Calculations on the gas-phase proton-transfer reaction TiH3Br + H2 → TiH4 + HBr with collision-limit rate theory on PW6B95-D3(BJ)//ωB97X-D3(BJ) (remark: the same calculation in ωB97M-V missed its lab check on rates; no saddle was found, and the real rate may be far lower) yield a log10 of an upper limit on the rate constant (cm³ molecule⁻¹ s⁻¹) at 100 °C in the high-pressure limit of -37.5, a log10 of an upper limit on the rate constant (cm³ molecule⁻¹ s⁻¹) at 200 °C in the high-pressure limit of -31.5, a log10 of an upper limit on the rate constant (cm³ molecule⁻¹ s⁻¹) at 300 °C in the high-pressure limit of -27.5 and a log10 of an upper limit on the rate constant (cm³ molecule⁻¹ s⁻¹) at 400 °C in the high-pressure limit of -24.8.
With collision-limit rate theory on CCSD(T)//ωB97X-D3(BJ), we obtain for the exchange reaction WH3(O)F(g) + BH3(g) → WH4(O)(g) + BH2F(g) (remark: not checked against measurements; no saddle was found, and the real rate may be far lower) a log10 of an upper limit on the rate constant (cm³ molecule⁻¹ s⁻¹) at 100 °C in the high-pressure limit of -15.3, a log10 of an upper limit on the rate constant (cm³ molecule⁻¹ s⁻¹) at 200 °C in the high-pressure limit of -13.8, a log10 of an upper limit on the rate constant (cm³ molecule⁻¹ s⁻¹) at 300 °C in the high-pressure limit of -12.9 and a log10 of an upper limit on the rate constant (cm³ molecule⁻¹ s⁻¹) at 400 °C in the high-pressure limit of -12.2.
Calculations on the gas-phase proton-transfer reaction Sc(CH3O)2Br + CH3OH → Sc(CH3O)3 + HBr with collision-limit rate theory on r²SCAN-D4//ωB97X-D3(BJ) (remark: the same calculation in ωB97M-V missed its lab check on rates; no saddle was found, and the real rate may be far lower) yield a log10 of an upper limit on the rate constant (cm³ molecule⁻¹ s⁻¹) at 100 °C in the high-pressure limit of -16.7, a log10 of an upper limit on the rate constant (cm³ molecule⁻¹ s⁻¹) at 200 °C in the high-pressure limit of -15.2, a log10 of an upper limit on the rate constant (cm³ molecule⁻¹ s⁻¹) at 300 °C in the high-pressure limit of -14.3 and a log10 of an upper limit on the rate constant (cm³ molecule⁻¹ s⁻¹) at 400 °C in the high-pressure limit of -13.6.
With collision-limit rate theory on r²SCAN-D4//ωB97X-D3(BJ), we obtain for the gas-phase proton-transfer reaction AlHF2 + H2 → AlH2F + HF (remark: the same calculation in ωB97M-V missed its lab check on rates; no saddle was found, and the real rate may be far lower) a log10 of an upper limit on the rate constant (cm³ molecule⁻¹ s⁻¹) at 100 °C in the high-pressure limit of -33.8, a log10 of an upper limit on the rate constant (cm³ molecule⁻¹ s⁻¹) at 200 °C in the high-pressure limit of -28.3, a log10 of an upper limit on the rate constant (cm³ molecule⁻¹ s⁻¹) at 300 °C in the high-pressure limit of -24.8 and a log10 of an upper limit on the rate constant (cm³ molecule⁻¹ s⁻¹) at 400 °C in the high-pressure limit of -22.3.
With collision-limit rate theory on r²SCAN-D4//ωB97X-D3(BJ), we obtain for the exchange reaction HfHCl3(g) + AlH3(g) → HfH2Cl2(g) + AlH2Cl(g) (remark: not checked against measurements; no saddle was found, and the real rate may be far lower; the pair may be trapped as a complex) a log10 of an upper limit on the rate constant (cm³ molecule⁻¹ s⁻¹) at 100 °C in the high-pressure limit of -15.5, a log10 of an upper limit on the rate constant (cm³ molecule⁻¹ s⁻¹) at 200 °C in the high-pressure limit of -13.9, a log10 of an upper limit on the rate constant (cm³ molecule⁻¹ s⁻¹) at 300 °C in the high-pressure limit of -12.9 and a log10 of an upper limit on the rate constant (cm³ molecule⁻¹ s⁻¹) at 400 °C in the high-pressure limit of -12.1.
Calculations on the gas-phase proton-transfer reaction Ni(NH2)Cl + NH3 → Ni(NH2)2 + HCl with collision-limit rate theory on PBE0-D3(BJ)//ωB97X-D3(BJ) (remark: the same calculation in ωB97M-V missed its lab check on rates; no saddle was found, and the real rate may be far lower) yield a log10 of an upper limit on the rate constant (cm³ molecule⁻¹ s⁻¹) at 100 °C in the high-pressure limit of -24.5, a log10 of an upper limit on the rate constant (cm³ molecule⁻¹ s⁻¹) at 200 °C in the high-pressure limit of -21.3, a log10 of an upper limit on the rate constant (cm³ molecule⁻¹ s⁻¹) at 300 °C in the high-pressure limit of -19.2 and a log10 of an upper limit on the rate constant (cm³ molecule⁻¹ s⁻¹) at 400 °C in the high-pressure limit of -17.7.
With collision-limit rate theory on CCSD(T)//ωB97X-D3(BJ), we obtain for the gas-phase protolysis HfHCl3 + H2 → HfH2Cl2 + HCl (remark: the same calculation in ωB97M-V missed its lab check on rates; no saddle was found, and the real rate may be far lower) a log10 of an upper limit on the rate constant (cm³ molecule⁻¹ s⁻¹) at 100 °C in the high-pressure limit of -36.1, a log10 of an upper limit on the rate constant (cm³ molecule⁻¹ s⁻¹) at 200 °C in the high-pressure limit of -30.0, a log10 of an upper limit on the rate constant (cm³ molecule⁻¹ s⁻¹) at 300 °C in the high-pressure limit of -26.1 and a log10 of an upper limit on the rate constant (cm³ molecule⁻¹ s⁻¹) at 400 °C in the high-pressure limit of -23.4.
With collision-limit rate theory on ωB97M-V//ωB97X-D3(BJ), we obtain for the gas-phase proton-transfer reaction CuI + H2O2 → Cu(OOH) + HI (remark: this method missed its lab check on rates; no saddle was found, and the real rate may be far lower) a log10 of an upper limit on the rate constant (cm³ molecule⁻¹ s⁻¹) at 100 °C in the high-pressure limit of -31.1, a log10 of an upper limit on the rate constant (cm³ molecule⁻¹ s⁻¹) at 200 °C in the high-pressure limit of -26.4, a log10 of an upper limit on the rate constant (cm³ molecule⁻¹ s⁻¹) at 300 °C in the high-pressure limit of -23.3 and a log10 of an upper limit on the rate constant (cm³ molecule⁻¹ s⁻¹) at 400 °C in the high-pressure limit of -21.1.
With collision-limit rate theory on PBE0-D3(BJ)//ωB97X-D3(BJ), we obtain for the gas-phase proton-transfer reaction TiH2Br2 + H2 → TiH3Br + HBr (remark: the same calculation in ωB97M-V missed its lab check on rates; no saddle was found, and the real rate may be far lower) a log10 of an upper limit on the rate constant (cm³ molecule⁻¹ s⁻¹) at 100 °C in the high-pressure limit of -36.0, a log10 of an upper limit on the rate constant (cm³ molecule⁻¹ s⁻¹) at 200 °C in the high-pressure limit of -30.1, a log10 of an upper limit on the rate constant (cm³ molecule⁻¹ s⁻¹) at 300 °C in the high-pressure limit of -26.2 and a log10 of an upper limit on the rate constant (cm³ molecule⁻¹ s⁻¹) at 400 °C in the high-pressure limit of -23.5.
Calculations on the exchange reaction YCl3(g) + AlH(CH3)2(g) → YHCl2(g) + Al(CH3)2Cl(g) with collision-limit rate theory on PW6B95-D3(BJ)//ωB97X-D3(BJ) (remark: not checked against measurements; no saddle was found, and the real rate may be far lower; the pair may be trapped as a complex) yield a log10 of an upper limit on the rate constant (cm³ molecule⁻¹ s⁻¹) at 100 °C in the high-pressure limit of -17.3, a log10 of an upper limit on the rate constant (cm³ molecule⁻¹ s⁻¹) at 200 °C in the high-pressure limit of -15.4, a log10 of an upper limit on the rate constant (cm³ molecule⁻¹ s⁻¹) at 300 °C in the high-pressure limit of -14.2 and a log10 of an upper limit on the rate constant (cm³ molecule⁻¹ s⁻¹) at 400 °C in the high-pressure limit of -13.3.
With collision-limit rate theory on ωB97M-V//ωB97X-D3(BJ), we obtain for the gas-phase protolysis ScCp2Cl + N2H4 → Sc(NH2NH)Cp2 + HCl (remark: this method missed its lab check on rates; no saddle was found, and the real rate may be far lower) a log10 of an upper limit on the rate constant (cm³ molecule⁻¹ s⁻¹) at 100 °C in the high-pressure limit of -22.9, a log10 of an upper limit on the rate constant (cm³ molecule⁻¹ s⁻¹) at 200 °C in the high-pressure limit of -20.3, a log10 of an upper limit on the rate constant (cm³ molecule⁻¹ s⁻¹) at 300 °C in the high-pressure limit of -18.6 and a log10 of an upper limit on the rate constant (cm³ molecule⁻¹ s⁻¹) at 400 °C in the high-pressure limit of -17.3.
Calculations on the gas-phase reaction of Rh(hfac)(CO)2 with CH3OH giving Rh(CH3O)(CO)2 and hexafluoroacetylacetone (enol form) (Hhfac: hexafluoroacetylacetone (enol), hfac: hexafluoroacetylacetonate) with collision-limit rate theory on PBE0-D3(BJ)//ωB97X-D3(BJ) (remark: the same calculation in ωB97M-V missed its lab check on rates; no saddle was found, and the real rate may be far lower) yield a log10 of an upper limit on the rate constant (cm³ molecule⁻¹ s⁻¹) at 100 °C in the high-pressure limit of -29.0, a log10 of an upper limit on the rate constant (cm³ molecule⁻¹ s⁻¹) at 200 °C in the high-pressure limit of -24.4, a log10 of an upper limit on the rate constant (cm³ molecule⁻¹ s⁻¹) at 300 °C in the high-pressure limit of -21.4 and a log10 of an upper limit on the rate constant (cm³ molecule⁻¹ s⁻¹) at 400 °C in the high-pressure limit of -19.2.
Calculations on the exchange reaction TiH3I(g) + BH3(g) → TiH4(g) + BH2I(g) with collision-limit rate theory on ωB97M-V//ωB97X-D3(BJ) (remark: not checked against measurements; no saddle was found, and the real rate may be far lower; the pair may be trapped as a complex) yield a log10 of an upper limit on the rate constant (cm³ molecule⁻¹ s⁻¹) at 100 °C in the high-pressure limit of -26.0, a log10 of an upper limit on the rate constant (cm³ molecule⁻¹ s⁻¹) at 200 °C in the high-pressure limit of -22.5, a log10 of an upper limit on the rate constant (cm³ molecule⁻¹ s⁻¹) at 300 °C in the high-pressure limit of -20.2 and a log10 of an upper limit on the rate constant (cm³ molecule⁻¹ s⁻¹) at 400 °C in the high-pressure limit of -18.6.
With collision-limit rate theory on PW6B95-D3(BJ)//ωB97X-D3(BJ), we obtain for the gas-phase protonolysis CuI + (CH3)3CNH2 → Cu((CH3)3CNH) + HI (remark: the same calculation in ωB97M-V missed its lab check on rates; no saddle was found, and the real rate may be far lower; the pair may be trapped as a complex) a log10 of an upper limit on the rate constant (cm³ molecule⁻¹ s⁻¹) at 100 °C in the high-pressure limit of -35.1, a log10 of an upper limit on the rate constant (cm³ molecule⁻¹ s⁻¹) at 200 °C in the high-pressure limit of -29.7, a log10 of an upper limit on the rate constant (cm³ molecule⁻¹ s⁻¹) at 300 °C in the high-pressure limit of -26.2 and a log10 of an upper limit on the rate constant (cm³ molecule⁻¹ s⁻¹) at 400 °C in the high-pressure limit of -23.7.
With collision-limit rate theory on PW6B95-D3(BJ)//ωB97X-D3(BJ), we obtain for the gas-phase proton-transfer reaction Al(OH)2Cl + H2O → Al(OH)3 + HCl (remark: the same calculation in ωB97M-V missed its lab check on rates; no saddle was found, and the real rate may be far lower) a log10 of an upper limit on the rate constant (cm³ molecule⁻¹ s⁻¹) at 100 °C in the high-pressure limit of -13.2, a log10 of an upper limit on the rate constant (cm³ molecule⁻¹ s⁻¹) at 200 °C in the high-pressure limit of -12.5, a log10 of an upper limit on the rate constant (cm³ molecule⁻¹ s⁻¹) at 300 °C in the high-pressure limit of -12.0 and a log10 of an upper limit on the rate constant (cm³ molecule⁻¹ s⁻¹) at 400 °C in the high-pressure limit of -11.7.
Calculations on the exchange reaction In(C2H5)2Cl(g) + Zn(C2H5)2(g) → In(C2H5)3(g) + Zn(C2H5)Cl(g) with collision-limit rate theory on CCSD(T)//ωB97X-D3(BJ) (remark: not checked against measurements; no saddle was found, and the real rate may be far lower) yield a log10 of an upper limit on the rate constant (cm³ molecule⁻¹ s⁻¹) at 100 °C in the high-pressure limit of -11.2, a log10 of an upper limit on the rate constant (cm³ molecule⁻¹ s⁻¹) at 200 °C in the high-pressure limit of -11.0, a log10 of an upper limit on the rate constant (cm³ molecule⁻¹ s⁻¹) at 300 °C in the high-pressure limit of -10.9 and a log10 of an upper limit on the rate constant (cm³ molecule⁻¹ s⁻¹) at 400 °C in the high-pressure limit of -10.8.
Calculations on the gas-phase protolysis Ga(CH3O)2F + CH3OH → Ga(CH3O)3 + HF with collision-limit rate theory on ωB97M-V//ωB97X-D3(BJ) (remark: this method missed its lab check on rates; no saddle was found, and the real rate may be far lower) yield a log10 of an upper limit on the rate constant (cm³ molecule⁻¹ s⁻¹) at 100 °C in the high-pressure limit of -14.3, a log10 of an upper limit on the rate constant (cm³ molecule⁻¹ s⁻¹) at 200 °C in the high-pressure limit of -13.4, a log10 of an upper limit on the rate constant (cm³ molecule⁻¹ s⁻¹) at 300 °C in the high-pressure limit of -12.8 and a log10 of an upper limit on the rate constant (cm³ molecule⁻¹ s⁻¹) at 400 °C in the high-pressure limit of -12.4.
With collision-limit rate theory on r²SCAN-D4//ωB97X-D3(BJ), we obtain for the gas-phase proton-transfer reaction Ti(NH2)F3 + NH3 → Ti(NH2)2F2 + HF (remark: the same calculation in ωB97M-V missed its lab check on rates; no saddle was found, and the real rate may be far lower) a log10 of an upper limit on the rate constant (cm³ molecule⁻¹ s⁻¹) at 100 °C in the high-pressure limit of -24.4, a log10 of an upper limit on the rate constant (cm³ molecule⁻¹ s⁻¹) at 200 °C in the high-pressure limit of -21.1, a log10 of an upper limit on the rate constant (cm³ molecule⁻¹ s⁻¹) at 300 °C in the high-pressure limit of -19.0 and a log10 of an upper limit on the rate constant (cm³ molecule⁻¹ s⁻¹) at 400 °C in the high-pressure limit of -17.5.
With collision-limit rate theory on r²SCAN-D4//ωB97X-D3(BJ), we obtain for the ligand-exchange reaction CpNi(allyl) + GeH4 → CpNiH + GeH3CH2CHCH2 in the gas phase (remark: not checked against measurements; no saddle was found, and the real rate may be far lower; needs a change of spin, so may be far slower; a second search found a slower path, over a saddle) an upper bound on log10(k∞/cm³ molecule⁻¹ s⁻¹) on the singlet surface at 100 °C of -27.1, an upper bound on log10(k∞/cm³ molecule⁻¹ s⁻¹) on the singlet surface at 200 °C of -22.5, an upper bound on log10(k∞/cm³ molecule⁻¹ s⁻¹) on the singlet surface at 300 °C of -19.5 and an upper bound on log10(k∞/cm³ molecule⁻¹ s⁻¹) on the singlet surface at 400 °C of -17.4.
Calculations on the gas-phase proton-transfer reaction MoOCl3 + H2O2 → MoO(OOH)Cl2 + HCl with collision-limit rate theory on PW6B95-D3(BJ)//ωB97X-D3(BJ) (remark: the same calculation in ωB97M-V missed its lab check on rates; no saddle was found, and the real rate may be far lower; a second search found a slower path, over a saddle) yield a log10 of an upper limit on the rate constant (cm³ molecule⁻¹ s⁻¹) at 100 °C in the high-pressure limit of -9.7, a log10 of an upper limit on the rate constant (cm³ molecule⁻¹ s⁻¹) at 200 °C in the high-pressure limit of -9.8, a log10 of an upper limit on the rate constant (cm³ molecule⁻¹ s⁻¹) at 300 °C in the high-pressure limit of -9.9 and a log10 of an upper limit on the rate constant (cm³ molecule⁻¹ s⁻¹) at 400 °C in the high-pressure limit of -10.0.
Calculations on the exchange reaction TiH2F2(g) + AlH3(g) → TiH3F(g) + AlH2F(g) with collision-limit rate theory on PBE0-D3(BJ)//ωB97X-D3(BJ) (remark: not checked against measurements; no saddle was found, and the real rate may be far lower; the pair may be trapped as a complex) yield a log10 of an upper limit on the rate constant (cm³ molecule⁻¹ s⁻¹) at 100 °C in the high-pressure limit of -15.9, a log10 of an upper limit on the rate constant (cm³ molecule⁻¹ s⁻¹) at 200 °C in the high-pressure limit of -14.4, a log10 of an upper limit on the rate constant (cm³ molecule⁻¹ s⁻¹) at 300 °C in the high-pressure limit of -13.4 and a log10 of an upper limit on the rate constant (cm³ molecule⁻¹ s⁻¹) at 400 °C in the high-pressure limit of -12.7.
With collision-limit rate theory on CCSD(T)//ωB97X-D3(BJ), we obtain for the exchange reaction ScCl3(g) + In(CH3)3(g) → Sc(CH3)Cl2(g) + In(CH3)2Cl(g) (remark: not checked against measurements; no saddle was found, and the real rate may be far lower; the pair may be trapped as a complex) a log10 of an upper limit on the rate constant (cm³ molecule⁻¹ s⁻¹) at 100 °C in the high-pressure limit of -17.1, a log10 of an upper limit on the rate constant (cm³ molecule⁻¹ s⁻¹) at 200 °C in the high-pressure limit of -15.3, a log10 of an upper limit on the rate constant (cm³ molecule⁻¹ s⁻¹) at 300 °C in the high-pressure limit of -14.1 and a log10 of an upper limit on the rate constant (cm³ molecule⁻¹ s⁻¹) at 400 °C in the high-pressure limit of -13.3.
Calculations on the gas-phase ligand exchange Co(tmeda)Cl2 + Al(C2H5)3 → Co(tmeda)(C2H5)Cl + Al(C2H5)2Cl (tmeda: tetramethylethylenediamine) with collision-limit rate theory on ωB97M-V//ωB97X-D3(BJ) (remark: not checked against measurements; no saddle was found, and the real rate may be far lower; a second search found a slower path, over a saddle) yield a log10 of an upper limit on the rate constant (cm³ molecule⁻¹ s⁻¹) at 100 °C in the high-pressure limit of -13.0, a log10 of an upper limit on the rate constant (cm³ molecule⁻¹ s⁻¹) at 200 °C in the high-pressure limit of -12.1, a log10 of an upper limit on the rate constant (cm³ molecule⁻¹ s⁻¹) at 300 °C in the high-pressure limit of -11.6 and a log10 of an upper limit on the rate constant (cm³ molecule⁻¹ s⁻¹) at 400 °C in the high-pressure limit of -11.2.
With collision-limit rate theory on ωB97M-V//ωB97X-D3(BJ), we obtain for the exchange reaction TaF5(g) + Ga(CH3)3(g) → Ta(CH3)F4(g) + Ga(CH3)2F(g) (remark: not checked against measurements; no saddle was found, and the real rate may be far lower) a log10 of an upper limit on the rate constant (cm³ molecule⁻¹ s⁻¹) at 100 °C in the high-pressure limit of -13.3, a log10 of an upper limit on the rate constant (cm³ molecule⁻¹ s⁻¹) at 200 °C in the high-pressure limit of -12.2, a log10 of an upper limit on the rate constant (cm³ molecule⁻¹ s⁻¹) at 300 °C in the high-pressure limit of -11.5 and a log10 of an upper limit on the rate constant (cm³ molecule⁻¹ s⁻¹) at 400 °C in the high-pressure limit of -11.0.
With collision-limit rate theory on PW6B95-D3(BJ)//ωB97X-D3(BJ), we obtain for the exchange reaction Rh(CH2CHCH2)(CO)2(g) + Ga(CH3)3(g) → Rh(CH3)(CO)2(g) + Ga(CH2CHCH2)(CH3)2(g) (remark: not checked against measurements; no saddle was found, and the real rate may be far lower) a log10 of an upper limit on the rate constant (cm³ molecule⁻¹ s⁻¹) at 100 °C in the high-pressure limit of -30.3, a log10 of an upper limit on the rate constant (cm³ molecule⁻¹ s⁻¹) at 200 °C in the high-pressure limit of -25.5, a log10 of an upper limit on the rate constant (cm³ molecule⁻¹ s⁻¹) at 300 °C in the high-pressure limit of -22.4 and a log10 of an upper limit on the rate constant (cm³ molecule⁻¹ s⁻¹) at 400 °C in the high-pressure limit of -20.2.
With collision theory for hard spheres 5 Å across, we obtain for the oxidative addition of H2S to Ir(acac)(CO) to form IrH(acac)(SH)(CO) in the gas phase (acac: acetylacetonate) (remark: not checked against measurements; no saddle was found, and the real rate may be far lower; may be far slower at low pressure) a log10 of an upper limit on the rate constant (cm³ molecule⁻¹ s⁻¹) at 100 °C in the high-pressure limit of -9.4, a log10 of an upper limit on the rate constant (cm³ molecule⁻¹ s⁻¹) at 200 °C in the high-pressure limit of -9.3, a log10 of an upper limit on the rate constant (cm³ molecule⁻¹ s⁻¹) at 300 °C in the high-pressure limit of -9.3 and a log10 of an upper limit on the rate constant (cm³ molecule⁻¹ s⁻¹) at 400 °C in the high-pressure limit of -9.3.
Calculations on the gas-phase ligand exchange TiHF3 + AlH3 → TiH2F2 + AlH2F with collision-limit rate theory on r²SCAN-D4//ωB97X-D3(BJ) (remark: not checked against measurements; no saddle was found, and the real rate may be far lower; one step's saddle wasn't found in DFT) yield a log10 of an upper limit on the rate constant (cm³ molecule⁻¹ s⁻¹) at 100 °C in the high-pressure limit of -14.1, a log10 of an upper limit on the rate constant (cm³ molecule⁻¹ s⁻¹) at 200 °C in the high-pressure limit of -12.8, a log10 of an upper limit on the rate constant (cm³ molecule⁻¹ s⁻¹) at 300 °C in the high-pressure limit of -12.0 and a log10 of an upper limit on the rate constant (cm³ molecule⁻¹ s⁻¹) at 400 °C in the high-pressure limit of -11.5.
Calculations on the gas-phase reaction Hf(N(CH3)2)3Cp + cyclo[NHSiH2NHSiH2] → Hf(NHSiH2NHSiH2N(CH3)2)(N(CH3)2)2Cp (second reactant: a molecular model of a silazane ring of two Si; surface modeled: silicon nitride) with collision theory for hard spheres 5 Å across (remark: not checked against measurements; no saddle was found, and the real rate may be far lower; one step's saddle wasn't found in DFT) yield a log10 of an upper limit on the rate constant (cm³ molecule⁻¹ s⁻¹) at 100 °C in the high-pressure limit of -9.6, a log10 of an upper limit on the rate constant (cm³ molecule⁻¹ s⁻¹) at 200 °C in the high-pressure limit of -9.5, a log10 of an upper limit on the rate constant (cm³ molecule⁻¹ s⁻¹) at 300 °C in the high-pressure limit of -9.5 and a log10 of an upper limit on the rate constant (cm³ molecule⁻¹ s⁻¹) at 400 °C in the high-pressure limit of -9.5.
Calculations on the gas-phase proton-transfer reaction HfH2F2 + H2 → HfH3F + HF with collision-limit rate theory on r²SCAN-D4//ωB97X-D3(BJ) (remark: the same calculation in ωB97M-V missed its lab check on rates; no saddle was found, and the real rate may be far lower) yield a log10 of an upper limit on the rate constant (cm³ molecule⁻¹ s⁻¹) at 100 °C in the high-pressure limit of -42.5, a log10 of an upper limit on the rate constant (cm³ molecule⁻¹ s⁻¹) at 200 °C in the high-pressure limit of -35.3, a log10 of an upper limit on the rate constant (cm³ molecule⁻¹ s⁻¹) at 300 °C in the high-pressure limit of -30.6 and a log10 of an upper limit on the rate constant (cm³ molecule⁻¹ s⁻¹) at 400 °C in the high-pressure limit of -27.3.
Calculations on the exchange reaction HfH2Cl2(g) + AlH3(g) → HfH3Cl(g) + AlH2Cl(g) with collision-limit rate theory on ωB97M-V//ωB97X-D3(BJ) (remark: not checked against measurements; no saddle was found, and the real rate may be far lower; the pair may be trapped as a complex) yield a log10 of an upper limit on the rate constant (cm³ molecule⁻¹ s⁻¹) at 100 °C in the high-pressure limit of -16.5, a log10 of an upper limit on the rate constant (cm³ molecule⁻¹ s⁻¹) at 200 °C in the high-pressure limit of -14.8, a log10 of an upper limit on the rate constant (cm³ molecule⁻¹ s⁻¹) at 300 °C in the high-pressure limit of -13.7 and a log10 of an upper limit on the rate constant (cm³ molecule⁻¹ s⁻¹) at 400 °C in the high-pressure limit of -13.0.
With collision-limit rate theory on r²SCAN-D4//ωB97X-D3(BJ), we obtain for the gas-phase proton-transfer reaction RhCl(CO)2 + HBr → RhBr(CO)2 + HCl (remark: the same calculation in ωB97M-V missed its lab check on rates; no saddle was found, and the real rate may be far lower) a log10 of an upper limit on the rate constant (cm³ molecule⁻¹ s⁻¹) at 100 °C in the high-pressure limit of -9.5, a log10 of an upper limit on the rate constant (cm³ molecule⁻¹ s⁻¹) at 200 °C in the high-pressure limit of -9.5, a log10 of an upper limit on the rate constant (cm³ molecule⁻¹ s⁻¹) at 300 °C in the high-pressure limit of -9.5 and a log10 of an upper limit on the rate constant (cm³ molecule⁻¹ s⁻¹) at 400 °C in the high-pressure limit of -9.4.
With collision-limit rate theory on CCSD(T)//ωB97X-D3(BJ), we obtain for the gas-phase ligand exchange Al(CH3CH(CH3)O)(CH3)2 + In(CH3)3 → Al(CH3)3 + In(CH3CH(CH3)O)(CH3)2 (remark: not checked against measurements; no saddle was found, and the real rate may be far lower) a log10 of an upper limit on the rate constant (cm³ molecule⁻¹ s⁻¹) at 100 °C in the high-pressure limit of -20.6, a log10 of an upper limit on the rate constant (cm³ molecule⁻¹ s⁻¹) at 200 °C in the high-pressure limit of -18.4, a log10 of an upper limit on the rate constant (cm³ molecule⁻¹ s⁻¹) at 300 °C in the high-pressure limit of -17.0 and a log10 of an upper limit on the rate constant (cm³ molecule⁻¹ s⁻¹) at 400 °C in the high-pressure limit of -15.9.